Sr4Te2BrCl3 in Cm by r2SCAN -> static permittivity 8.8
NaMg<sub>2</sub>AlS<sub>4</sub> in I-42m by r2SCAN+D3(BJ) -> static permittivity 6.3
Ca<sub>2</sub>SnF<sub>8</sub> in C2/m, [010]–[001] shear strain: +2.25% by PBEsol -> static permittivity 8.0
CdGeTeO<sub>6</sub> in P312 by r2SCAN -> static permittivity 10.2
NaMgBN<sub>2</sub> in I-4m2, under uniaxial strain of -0.75% in the [001] direction by PBEsol -> static permittivity 6.0
orthorhombic barium disilicide, (010) biaxial strain, ε = -1.6% by PBEsol (remark: doubtful) -> static permittivity 20.9
RaO<sub>2</sub> in C2/m by PBEsol -> static permittivity 14.8
cubic perovskite strontium metasilicate by PBEsol -> static permittivity 19.9 [experimental value: SrSiO3 (C2/c): static permittivity = 7 (approximate value)]
BeCdZn<sub>2</sub>S<sub>4</sub> in R3m, (0001) biaxial strain, ε = -3% by PBEsol -> static permittivity 8.9
SnGe<sub>3</sub>Si<sub>2</sub>N<sub>8</sub> in R3m by PBEsol -> static permittivity 16.5
MgZn<sub>2</sub>S<sub>2</sub>Se in P3m1 by PBEsol -> static permittivity 8.6
Cd2Mg2SeTe3 in R3m by PBEsol (remark: doubtful) -> static permittivity 9.7
BaK<sub>2</sub>HfSe<sub>3</sub>S in P1 by r2SCAN -> static permittivity 10.2
CsGaTe2 in C2/c by r2SCAN -> static permittivity 9.3
Sc<sub>3</sub>In<sub>3</sub>GaN<sub>7</sub> in R3m, (0001) biaxial strain, ε = -1% by PBEsol (remark: doubtful) -> static permittivity 46.1
Sr2SiO4 in I4/mmm by AM05 -> static permittivity 16.8
Sr<sub>2</sub>LuSbO<sub>6</sub> in C2/m by PBEsol -> static permittivity 20.1 [experimental value: Sr2LuSbO6 (cubic): static permittivity = 11.3 (at 1 MHz)]
Zn<sub>4</sub>S<sub>2</sub>SeTe in Cm by r2SCAN -> static permittivity 9.5
NaLi2BiI6 in R3, +1.5% biaxial strain in the (0001) plane by r2SCAN -> static permittivity 15.5
LiCaCoH6 in F-43m, -1% biaxial strain in the (110) plane by r2SCAN -> static permittivity 11.7
chalcopyrite magnesium silicon arsenide, [001]–[100] shear strain: +5.4% by r2SCAN -> static permittivity 11.0
MgCdO<sub>2</sub> in R3m, pressure: 2 GPa by PBEsol (remark: doubtful) -> static permittivity 8.5
SrGa<sub>2</sub>S<sub>4</sub> (strontium thiogallate) in I422 by PBEsol -> static permittivity 10.3 [experimental value: SrGa2S4 (orthorhombic, Fddd): static permittivity = 14]
Ag2Hg2P2Se3S5 in P1 by PBEsol (remark: doubtful) -> static permittivity 14.0